Calculated properties

When a Ga atom (bonded to 4 O; 2.43 Å from the defect) at interstitial H (charge -1; as a hydroxyl; nearest metals Ga at 2.4 Å, Zn at 2.5 Å, Ga at 2.8 Å, Ga at 2.9 Å and In at 3.0 Å) in a-In–Ga–Zn–O with cation ratio In:Ga:Zn = 4:2:3 is calculated with r²SCAN (remark: not checked against measurements; a learned potential made the glass; it may ionize in a larger cell; metals trap two of the electrons, and in HSE06 such forms are almost never as stable as charge +1; includes a lasting rearrangement of the glass; without the cell's charged background, about 0.2 eV higher per unit of positive charge; with the core hole its sign may differ), the initial-state Ga 1s core-level shift (CLS) from the mean Ga binding energy in the defect-free film is 0.16 eV and the initial-state ΔBE(Ga 1s) vs. the same atom without the defect is 0.10 eV. When a Ga atom (bonded to 6 O; to 5 O without the defect; 3.78 Å from the defect) at an O vacancy holding two H (charge 0; as two H on metals; the missing O was bonded to 3 Ga; nearest metals Ga at 1.7 Å, Ga at 1.9 Å, Ga at 2.1 Å, Ga at 2.9 Å and Ga at 3.2 Å) in a-Ga2O3 is calculated with r²SCAN (remark: not checked against measurements; a learned potential made the glass; with the core hole its sign may differ), the initial-state Ga 1s core-level shift (CLS) from the mean Ga binding energy in the defect-free film is -0.04 eV and the initial-state ΔBE(Ga 1s) vs. the same atom without the defect is 0.08 eV. We ran r²SCAN on a Ga atom (bonded to 4 O; 2.42 Å from the defect) at interstitial H (charge +1; as a hydroxyl; nearest metals Zn at 2.3 Å, Ga at 2.4 Å, Zn at 2.8 Å, Zn at 2.9 Å and Zn at 3.1 Å) in low-density non-crystalline InGaZnO4 (mass density 5.53 g/cm³) (remark: not checked against measurements; a learned potential made the glass; without the cell's charged background, about 0.2 eV higher per unit of positive charge; with the core hole its sign may differ) and found that its initial-state Ga 1s core-level shift (CLS) from the mean Ga binding energy in the defect-free film is 0.26 eV and its initial-state ΔBE(Ga 1s) vs. the same atom without the defect is 0.41 eV. We ran r²SCAN on a Ga atom (bonded to 4 O; 3.93 Å from the defect) at an O vacancy (charge 0; the missing O was bonded to 1 In and 2 Ga; nearest metals In at 1.5 Å, Ga at 1.8 Å, Ga at 2.5 Å, Ga at 3.4 Å and Ga at 3.7 Å) in amorphous indium-gallium oxide (1:5 In:Ga) (remark: not checked against measurements; a learned potential made the glass; with the core hole its sign may differ) and found that its initial-state Ga 1s core-level shift (CLS) from the mean Ga binding energy in the defect-free film is -0.09 eV and its initial-state ΔBE(Ga 1s) vs. the same atom without the defect is -0.31 eV.